{"compound": "unsupported (100) nanosheet comprising 4 cationic layers of antipolar Pbca-HfO₂", "system": "indices in the a, b, c = 10.0, 5.2, 5.0 Å setting, adsorbate-free", "method": "PBEsol on r2SCAN+rVV10 geometries", "remark": "not checked against measurements", "bulk energy of the parent phase with respect to monoclinic P21/c bulk [meV per cation]": 42.3}
{"compound": "t-Hf₀.₅Zr₀.₅O₂ (112) slab in vacuum (P42/nmc, 8 cation layers)", "system": "indexed with a = 3.6 Å, b = 3.6 Å, c = 5.2 Å, alternating Hf/Zr layers, coverage of 3 HCl per 37 Å² surface cell on each side", "method": "r2SCAN on r2SCAN+rVV10 geometries", "remark": "not checked against measurements", "bulk energy of the parent phase with respect to monoclinic P21/c bulk [meV per cation]": 114.1}
{"compound": "polar o-phase (Pca21) ZrO₂ (001) film with 2 layers of metal ions and vacuum on both sides", "system": "spontaneous polarization along c, positive termination takes up 1 OH⁻ and negative termination 1 H⁺, both per 27 Å²", "method": "r2SCAN+rVV10", "remark": "not checked against measurements", "bulk energy of the parent phase with respect to monoclinic P21/c bulk [meV per cation]": 34.8}